* Eu3Ni4Ga4 (space group I-43m, #217): r2SCAN electrons per atom (filled shells, Eu 5d) 1.8, band centre from the Fermi level (filled shells, Eu 5d) -2.96 eV, electrons per atom (filled shells, Eu 4f) 6.8, band centre from the Fermi level (filled shells, Eu 4f) -0.35 eV, electrons per atom (filled shells, Ni 3d) 8.8, band centre from the Fermi level (filled shells, Ni 3d) -1.97 eV
* RbNa2AgO2 (space group Pnnm, #58): r2SCAN electrons per atom (filled shells, Rb 4p) 6.0, band centre from the valence band top (filled shells, Rb 4p) -10.53 eV, electrons per atom (filled shells, Ag 4d) 9.6, band centre from the valence band top (filled shells, Ag 4d) -3.39 eV, electrons per atom (filled shells, O 2p) 5.3, band centre from the valence band top (filled shells, O 2p) -1.16 eV
* Ba2AuSb3 (space group Fmmm): r²SCAN+rVV10 electrons per atom (filled shells, Sb 5p) 4.0, band centre from the Fermi level (filled shells, Sb 5p) -2.58 eV
* Hf3TaSb (space group C2/m, #12): r2SCAN electrons per atom (filled shells, Hf 5d) 3.1, band centre from the Fermi level (filled shells, Hf 5d) -1.92 eV, electrons per atom (filled shells, Ta 5d) 4.0, band centre from the Fermi level (filled shells, Ta 5d) -1.61 eV, electrons per atom (filled shells, Sb 5s) 1.4, band centre from the Fermi level (filled shells, Sb 5s) -10.61 eV
* Li4CoF6 (space group Cmcm): r²SCAN+U electrons per atom (filled shells, Co 3d) 7.1, band centre from the valence band top (filled shells, Co 3d) -2.27 eV, electrons per atom (filled shells, F 2p) 5.8, band centre from the valence band top (filled shells, F 2p) -3.08 eV
* Hg3Se2Br2 (space group C2/m): r²SCAN+rVV10 electrons per atom (filled shells, Hg 5d) 9.9, band centre from the valence band top (filled shells, Hg 5d) -6.02 eV, electrons per atom (filled shells, Se 4p) 4.6, band centre from the valence band top (filled shells, Se 4p) -2.36 eV, electrons per atom (filled shells, Br 4p) 5.7, band centre from the valence band top (filled shells, Br 4p) -1.42 eV
* C10H9Cl3IO4S4 (space group P-1): r²SCAN+rVV10 electrons per atom (filled shells, S 3p) 3.6, band centre from the valence band top (filled shells, S 3p) -5.00 eV, electrons per atom (filled shells, I 5p) 4.8, band centre from the valence band top (filled shells, I 5p) -2.78 eV, electrons per atom (filled shells, Cl 3p) 3.8, band centre from the valence band top (filled shells, Cl 3p) -4.18 eV
* URuSn (space group P-62m, #189): r2SCAN electrons per atom (filled shells, U 6d) 2.8, band centre from the Fermi level (filled shells, U 6d) -2.62 eV, electrons per atom (filled shells, U 5f) 2.9, band centre from the Fermi level (filled shells, U 5f) -0.88 eV, electrons per atom (filled shells, Ru 4d) 7.3, band centre from the Fermi level (filled shells, Ru 4d) -2.24 eV
* Pb2NdAl3O8 (space group Pn-3m, #224): r2SCAN electrons per atom (filled shells, Al 3p) 0.7, band centre from the valence band top (filled shells, Al 3p) -3.20 eV, electrons per atom (filled shells, O 2p) 5.1, band centre from the valence band top (filled shells, O 2p) -2.06 eV
* TlMoOI4 (space group C2, #5): r²SCAN+U+rVV10 electrons per atom (filled shells, O 2p) 4.6, band centre from the valence band top (filled shells, O 2p) -5.31 eV, electrons per atom (filled shells, I 5p) 5.2, band centre from the valence band top (filled shells, I 5p) -1.96 eV
* NaMnAm3Ti3O12 (space group P1): r²SCAN+U electrons per atom (filled shells, Mn 3d) 5.1, band centre from the valence band top (filled shells, Mn 3d) -2.75 eV, electrons per atom (filled shells, Am 6d) 1.1, band centre from the valence band top (filled shells, Am 6d) -4.87 eV, electrons per atom (filled shells, Am 5f) 6.2, band centre from the valence band top (filled shells, Am 5f) -0.96 eV
* Ti2TaPtN (space group P4/mmm, #123): r2SCAN electrons per atom (filled shells, Ti 3d) 2.8, band centre from the Fermi level (filled shells, Ti 3d) -2.30 eV, electrons per atom (filled shells, Ta 5d) 3.8, band centre from the Fermi level (filled shells, Ta 5d) -3.00 eV, electrons per atom (filled shells, Pt 5d) 8.8, band centre from the Fermi level (filled shells, Pt 5d) -3.89 eV
* LaFe5Ga7 (space group Imm2, #44): r2SCAN electrons per atom (filled shells, La 5d) 2.6, band centre from the Fermi level (filled shells, La 5d) -2.81 eV, electrons per atom (filled shells, La 4f) 0.2, band centre from the Fermi level (filled shells, La 4f) -1.87 eV, electrons per atom (filled shells, Fe 3d) 6.7, band centre from the Fermi level (filled shells, Fe 3d) -2.65 eV
* RuCuSb6 (space group C2/m, #12): r²SCAN+rVV10 electrons per atom (filled shells, Ru 4d) 7.6, band centre from the Fermi level (filled shells, Ru 4d) -2.46 eV, electrons per atom (filled shells, Cu 3d) 9.7, band centre from the Fermi level (filled shells, Cu 3d) -4.02 eV, electrons per atom (filled shells, Sb 5s) 1.7, band centre from the Fermi level (filled shells, Sb 5s) -9.51 eV
* K2Mg2Ge2O7 (space group P-31m, #162): r2SCAN electrons per atom (filled shells, K 3p) 6.0, band centre from the valence band top (filled shells, K 3p) -11.98 eV, electrons per atom (filled shells, Ge 4s) 0.5, band centre from the valence band top (filled shells, Ge 4s) -6.58 eV, electrons per atom (filled shells, Ge 4p) 1.0, band centre from the valence band top (filled shells, Ge 4p) -3.58 eV
* WNiRhIr (space group I-4m2, #119): r2SCAN electrons per atom (filled shells, Ir 5d) 7.9, band centre from the Fermi level (filled shells, Ir 5d) -3.60 eV